Calculated properties

rhombohedral GeSi<sub>7</sub> in No. 160 was studied in GFN1-xTB (tight binding), where its theoretical largest spacing between adjacent energy levels near the Fermi level equals 0.331 eV and its theoretical gap between the highest occupied and lowest unoccupied levels equals 0.331 eV.
The Si<sub>Ge</sub> defect in orthorhombic Sc<sub>5</sub>Ge<sub>2</sub>Te<sub>2</sub> in No. 64 (1/8 substitution) was studied in GGA-PBEsol, where its N(E) within ~0.4 eV of E<sub>F</sub> equals 0.806 states/eV per atom.
monoclinic Mo<sub>3</sub>IrPt<sub>2</sub> (100) in No. 10 (t<sub>film</sub> = 14.6 Å) was studied in HSE, where its N(E) within ~0.2 eV of E<sub>F</sub> equals 0.520 states/eV per atom.
Within r²SCAN+rVV10, the Ti<sub>V</sub> defect (next to 8 V) in cubic V<sub>7</sub>Co in No. 229 (1/28 substitution) is found to have a N(E) within ~0.4 eV of E<sub>F</sub> of 1.261 states/eV per atom.
Within GGA-PBEsol, rhombohedral Ca<sub>2</sub>Pd<sub>3</sub>Sn<sub>2</sub> in No. 160 is found to have a B<sub>0</sub> of 78 GPa.
The Zr<sub>Ti</sub> defect in monoclinic InCoTiS<sub>3</sub> in No. 11 (1/6 substitution) was studied in GGA-PBEsol, where its unit-cell edge length a equals 8.188 Å, its b lattice parameter equals 3.440 Å, its cell length c equals 8.661 Å, its average distance from the impurity site to the 8 nearest atoms equals 2.622 Å and its ΔV/V (per-atom volumes) equals 1.525 %.
tetragonal GaAl<sub>4</sub>As<sub>5</sub> (100) in No. 119 (t<sub>film</sub> = 8.0 Å) was studied in GGA-PBEsol, where its ionization potential (IP) equals 5.31 eV.
The (010) surface of LaPdGa2Si in Imm2 (12.6 Å film) was studied in r²SCAN, where its work function equals 3.82 eV.
Within r²SCAN, orthorhombic Ru<sub>2</sub>SnPb<sub>3</sub> in No. 42 is found to have a mean Pb–neighbor distance (15 nearest neighbors) of 3.319 Å.
Within r²SCAN+D3(BJ), orthorhombic K<sub>2</sub>AgSb in No. 63 is found to have a theoretical largest spacing between adjacent energy levels near the Fermi level of 1.427 eV and a theoretical gap between the highest occupied and lowest unoccupied levels of 1.427 eV.
Within r²SCAN, Sr substituting for Lu in scheelite-type LuVO4 in I41/a (1 in 4) is found to have a M<sub>tot</sub> per cell of 1 μ_B and a largest single-site spin moment (m<sub>max</sub>) of 0.163 μ_B.
Within r²SCAN, the (001) surface of Sc2ZrN3 in Immm (14.3 Å film) is found to have a surface energy γ of 2.78 J/m2.
Within HSE, tetragonal MgZrN<sub>2</sub> (110) in No. 141 (t<sub>film</sub> = 11.0 Å) is found to have a theoretical band gap E<sub>g</sub> of 1.91 eV.
Within GGA-PBEsol, tetragonal LaNi<sub>4</sub>Si<sub>2</sub> (101) in No. 140 (t<sub>film</sub> = 10.3 Å) is found to have a N(E) within ~0.2 eV of E<sub>F</sub> of 0.707 states/eV per atom.
Within HSE, tetragonal ZrTi<sub>4</sub> in No. 87 is found to have a N(E) within ~0.2 eV of E<sub>F</sub> of 0.904 states/eV per atom.
Within N12-SX, a (001) slab of scandium arsenide (~14 Å thick) is found to have a theoretical band gap E<sub>g</sub> of 0.00 eV.